First-principles data

[r²SCAN+rVV10] rhombohedral Sb2Te3 (R-3m), W on Sb's site: distance from the W atom to its nearest neighbour, Te (charge 0) = 2.78 Å, displacement of the W atom from the lattice site (charge 0) = 0.21 Å
[DD-RSH-CAM] sphalerite zinc telluride, W-for-Zn substitution: distance from the W atom to its nearest neighbour, Te (charge -1) = 2.71 Å, displacement of the W atom from the lattice site (charge -1) = 0.08 Å, distance from the W atom to its nearest neighbour, Zn (charge -2) = 2.65 Å, displacement of the W atom from the lattice site (charge -2) = 2.64 Å
[r²SCAN+rVV10] alpha-GeTe (R3m), W on Ge's site (remark: this charge state isn't settled): distance from the W atom to its nearest neighbour, Te (charge +1) = 2.79 Å, displacement of the W atom from the lattice site (charge +1) = 0.29 Å, distance from the W atom to its nearest neighbour, Ge (charge -2) = 2.64 Å, displacement of the W atom from the lattice site (charge -2) = 0.69 Å